First-principles data

monoclinic HfO$_2$ in P2$_1$/c, B atom occupying a Hf lattice site, charge 0, spin 1/2, about C1 symmetry, nucleus: Hf with 7 O at 2.02 to 2.35 Å, 2.11 Å from the atom with the most spin
functional: r2SCAN on HSE06 geometries
remark: the isotropic part lacks core polarization
isotropic ¹⁷⁷Hf hyperfine coupling a: -29.3 MHz
axial ¹⁷⁷Hf hyperfine coupling b (A∥ = a + 2b): 1.27 MHz